Calculated properties

With r2SCAN, we obtain for PrLu8Y7O16(O2)8 [Cm] a bulk modulus of 163 GPa. With r2SCAN, we obtain for Cu6GaO8 [Fm-3m] a bulk modulus of 156 GPa. With r2SCAN, we obtain for Mg3Al4Mo(HPO4)4(PO4)4·8H2O [P1] a bulk modulus of 41 GPa. Calculations on Hf3ZrN [Cm] with LDA yield a bulk modulus of 143 GPa. With r2SCAN, we obtain for Al2CS [R-3m] a bulk modulus of 43 GPa. With r2SCAN+U, we obtain for GaTi7F24 [P-1] a bulk modulus of 19 GPa. With r2SCAN, we obtain for MgSb4Te7 [P-3m1] a bulk modulus of 23 GPa. With r2SCAN, we obtain for Sr4CdO5 [I4/m] a bulk modulus of 98 GPa. Calculations on Pb2Mn3O8 [C2/m] with r2SCAN+rVV10 yield a bulk modulus of 84 GPa. Calculations on Y4BeI5 [C2/m] with r2SCAN yield a bulk modulus of 25 GPa. With r2SCAN+rVV10, we obtain for Zr3AlC [Pm-3m] a bulk modulus of 144 GPa. With r2SCAN, we obtain for CaYAlO4 [Cmcm] a bulk modulus of 178 GPa. Experiment gives AgInS2 (I-42d) a bulk modulus of 54.1 GPa (chalcopyrite). With r2SCAN+rVV10, we obtain for chalcopyrite AIS [I-42d] a bulk modulus of 62 GPa. Calculations on wadeite-type Rb2SnSi3O9 with r2SCAN+rVV10 yield a bulk modulus of 85 GPa. Calculations on RbCu4S3 [P4/mmm] with r2SCAN yield a bulk modulus of 51 GPa. Calculations on Mn3FeGe2 [Ibam] with r2SCAN yield a bulk modulus of 94 GPa. Calculations on wurtzite-stannite Cu2HgGeS4 with r2SCAN+rVV10 yield a bulk modulus of 79 GPa. With r2SCAN+rVV10, we obtain for ε-titanium monoxide a bulk modulus of 239 GPa. Calculations on Sc2Nb3Ge3 [Amm2] with r2SCAN yield a bulk modulus of 140 GPa. With r2SCAN, we obtain for Sc2HfN2 [R-3m] a bulk modulus of 143 GPa. Calculations on tetragonal copper cadmium germanium selenide with r2SCAN+rVV10 yield a bulk modulus of 68 GPa. With r2SCAN, we obtain for CuGeSbSe [R3m] a bulk modulus of 60 GPa. With r2SCAN, we obtain for CaSc35Sb18P18 [P3m1] a bulk modulus of 84 GPa. Calculations on Cs2MgCl4 [I4/mmm] with r2SCAN yield a bulk modulus of 21 GPa. Calculations on La2NiSi [Amm2] with r2SCAN yield a bulk modulus of 62 GPa. With r2SCAN+rVV10, we obtain for Hg2Nb2O7 [Fd-3m] a bulk modulus of 172 GPa. Calculations on Hf7Se [Fm-3m] with r2SCAN yield a bulk modulus of 104 GPa. With r2SCAN+U, we obtain for PbTi2SnO6 [Amm2] a bulk modulus of 75 GPa. When TlNO3 (Pnma) is measured, the bulk modulus is 23.5 GPa. With r2SCAN, we obtain for phase III thallous nitrate a bulk modulus of 29 GPa. Calculations on Ca2Nd2FeNb3O14 [P2/c] with r2SCAN yield a bulk modulus of 167 GPa. With PBEsol, we obtain for HfZr2C2 [C2/m] a bulk modulus of 171 GPa. With r2SCAN, we obtain for Y15CrO16(O2)8 [Cm] a bulk modulus of 157 GPa.